DFT results

formula & case & method & remark & result \\
\hline
Mg-doped layered hexagonal ZnO (66.7% of cation sites, layers held flat) & zero stress, one Mg₃₂Zn₁₆O₄₈ special quasirandom structure (SQS) & PBEsol & not checked against measurements & lattice constant a 3.475 angstrom; cell parameter c 4.261 angstrom \\
perovskite modification of SrTiO₃ & pseudomorphic (110) film on SrMoO₃, P1 phase, pseudocubic frame with a ≤ b & PBEsol & not checked against measurements & a 3.903 angstrom; unit-cell edge length b 3.905 angstrom; unit-cell edge length c 3.951 angstrom; cell volume per formula unit 60.21 Å^3; average cation–anion–cation bond angle between linked octahedra 169.8 deg; maximum deviation from 90° of the angles between lattice vectors 1.4 deg \\